Formula & Space group & Case & expt. & Functional & Remark & E_surf [J m⁻²] \\
\hline
ThCr2Si2-type BaPd₂As₂ (100) surface & - & slab thickness = 8.9 Å & - & SevenNet-l3i5 (machine-learned potential) & - & 0.5 \\
NaPd₃ (100) surface & I4/mmm & slab thickness = 3.9 Å & - & DFT (PBEsol) & - & 0.8 \\
WPb₂ (0001) surface & P6₂22 & slab thickness = 5.0 Å & - & PET-MAD-S 1.6 (machine-learned potential) & - & 0.4 \\
ZnSiPAs & Cc & (010) surface, 7.7 Å film & - & AM05 & doubtful: it includes the strain energy of another functional's geometry & 0.8 \\
zinc-blende GaSb (110) surface & F4̄3m & slab thickness = 8.6 Å & - & MACE-MPA-0 (machine-learned potential) & - & 0.4 \\
HfZrO₄ (010) surface & Pc & slab thickness = 5.1 Å & - & DFT (PBE) & - & 1.5 \\
RuO₂ (100) surface & P4₂/mnm & slab thickness = 4.5 Å & - & vdW-DF-C09 & - & 2.0 \\
Ti₂WGe₆ (001) surface & C222 & slab thickness = 13.4 Å & - & PET-MAD-S 1.6 (machine-learned potential) & - & 1.4 \\
Li (001) surface & Fm3̄m & slab thickness = 4.3 Å & - & DFT-LDA & - & 0.6 \\
rock-salt ThN & Fm-3m & (001) surface, 12.8 Å film & - & DFT-LDA & - & 1.5 \\
Ni3S2 & R32 & (10-11) surface, 12.2 Å film & - & DFT (PBE) & - & 0.7 \\
PbSnSSe & R3m & (11-20) surface, 10.5 Å film & - & PET-OMat-S (machine-learned potential) & - & 0.3 \\
Zr₂Fe (101) surface & I4/mcm & slab thickness = 6.3 Å & - & r2SCAN meta-GGA & - & 1.9 \\
B2 AlRu & Pm-3m & (110) surface, 10.5 Å film & - & DFT (PBE) & doubtful: it includes the strain energy of another functional's geometry & 2.2 \\
KCu₃S₂ (100) surface & C2/m & slab thickness = 6.6 Å & - & PET-OMAD-S (machine-learned potential) & - & 0.3 \\
Sn₂CGe (112̄0) surface & R3m & slab thickness = 7.7 Å & - & PET-OMat-S (machine-learned potential) & - & 0.5 \\
TiWCN (112̄0) surface & P3m1 & slab thickness = 7.2 Å & - & DFT (PBEsol) & doubtful: it includes the strain energy of another functional's geometry & 3.5 \\
SnGeO₄ (100) surface & P4̄2₁m & slab thickness = 9.3 Å & - & rigid-ion Morse (force field) & - & 2.0 \\
FeCoB₂ (100) surface & Pmn2₁ & slab thickness = 4.5 Å & - & DFT (PBEsol) & - & 3.4 \\
Cd₂ZnTe₃ (112̄0) surface & P3m1 & slab thickness = 9.1 Å & - & PET-MAD-S 1.6+D3(BJ) (machine-learned potential) & - & 0.4 \\
NbW2 & P-3m1 & (10-10) surface, 15.6 Å film & - & DFT (PBEsol) & - & 3.7 \\
wurtzite GaAs (101̄0) surface & - & slab thickness = 13.9 Å & GaAs (zinc-blende, F-43m): surface energy = 0.86 J/m² ((110) face) & bond-order (force field) & - & 0.9 \\
MgHgZn₂S₄ (112̄0) surface & P3m1 & slab thickness = 3.9 Å & - & PET-OMat-S (machine-learned potential) & - & 0.3 \\
Mn₃Ir (101̄0) surface & P6₃/mmc & slab thickness = 4.4 Å & - & revPBE & doubtful: it includes the strain energy of another functional's geometry & 2.6 \\